DFT results

| crystal | case | method | remark | result |
|---|---|---|---|---|
| In-Ga-O in the amorphous phase (In:Ga at. ratio 2:1) | In atom (bonded to 5 O at 2.06 to 2.20 Å), non-defective cell, melt-quench realization 2 | r²SCAN with semicore states | such values missed their lab check, which had only other elements; a learned potential made the glass | ¹¹⁵In NQCC (C_Q) 199 MHz |
| amorphous indium gallium zinc oxide with an atomic ratio of In:Ga:Zn = 5:1:3 | In atom (bonded to 6 O at 2.10 to 2.31 Å), non-defective cell, melt-quench realization 3 | HSE06 on r²SCAN geometries | such values missed their lab check, which had only other elements; a learned potential made the glass | ¹¹⁵In NQCC (C_Q) -237 MHz |
| amorphous InGaZnO4 | In atom (with a share of the trapped electrons; neighbours O at 2.18, 2.18, 2.27 and 2.27 Å; H at 2.28 Å; nearest metal Zn at 2.86 Å; 1.87 Å from the defect) at an O vacancy holding one H (charge -1; as H on metal; the missing O was bonded to 1 In, 1 Ga and 1 Zn; nearest metals In at 1.9 Å, Ga at 2.1 Å, Zn at 2.1 Å, Ga at 2.8 Å and Ga at 3.2 Å) | r²SCAN | such values missed their lab check, which had only other elements; a learned potential made the glass; it may ionize in a larger cell; metals trap two of the electrons, and in HSE06 such forms are almost never as stable as charge +1 | ¹¹⁵In NQCC (C_Q) 224 MHz; asymmetry parameter of the nuclear quadrupole interaction 0.22 |
| In-Ga-O in the amorphous phase (In:Ga at. ratio 1:1) | In atom (bonded to 6 O at 2.09 to 2.28 Å), non-defective cell, melt-quench realization 4 | r²SCAN | such values missed their lab check, which had only other elements; a learned potential made the glass | ¹¹⁵In NQCC (C_Q) 228 MHz; asymmetry parameter of the nuclear quadrupole interaction 0.63 |
| amorphous indium gallium zinc oxide with an atomic ratio of In:Ga:Zn = 5:1:6 | In atom (bonded to 5 O; 3.59 Å from the defect) at an O vacancy holding one H (charge -1; as H on metal; the missing O was bonded to 1 In and 3 Zn; nearest metals Zn at 1.6 Å, Zn at 1.8 Å, In at 2.0 Å, Zn at 2.2 Å and Zn at 3.1 Å) | r²SCAN | such values missed their lab check, which had only other elements; a learned potential made the glass; it may ionize in a larger cell; metals trap two of the electrons, and in HSE06 such forms are almost never as stable as charge +1 | ¹¹⁵In NQCC (C_Q) -210 MHz; asymmetry parameter of the nuclear quadrupole interaction 0.66 |
| amorphous indium gallium zinc oxide with an atomic ratio of In:Ga:Zn = 4:2:3 | In atom (bonded to 5 O; 3.74 Å from the defect) at interstitial H (charge -1; as H on metal; nearest metals In at 1.7 Å, In at 2.4 Å, In at 3.1 Å, Zn at 3.3 Å and Zn at 3.6 Å) | HSE06 on r²SCAN geometries | such values missed their lab check, which had only other elements; a learned potential made the glass; usually not the lowest form at this charge | ¹¹⁵In NQCC (C_Q) 116 MHz |
| amorphous In-Zn oxide (In:Zn = 2:1) | In atom (bonded to 6 O; 3.82 Å from the defect) at an O vacancy holding two H (charge 0; as two H on metals; the missing O was bonded to 2 In and 2 Zn; nearest metals In at 2.1 Å, Zn at 2.2 Å, Zn at 2.3 Å, In at 2.3 Å and Zn at 3.3 Å) | HSE06 on r²SCAN geometries | such values missed their lab check, which had only other elements; a learned potential made the glass; the sign means little, as η is near 1 | ¹¹⁵In NQCC (C_Q) -205 MHz |
| amorphous indium gallium zinc oxide with an atomic ratio of In:Ga:Zn = 3:1:2 | In atom (bonded to 6 O; 2.84 Å from the defect) at interstitial H (charge +1; as a hydroxyl; nearest metals Ga at 2.7 Å, In at 2.8 Å, In at 2.8 Å, In at 2.8 Å and Zn at 2.9 Å) | LAK on r²SCAN geometries | such values missed their lab check, which had only other elements; a learned potential made the glass; includes a lasting rearrangement of the glass | ¹¹⁵In NQCC (C_Q) 162 MHz |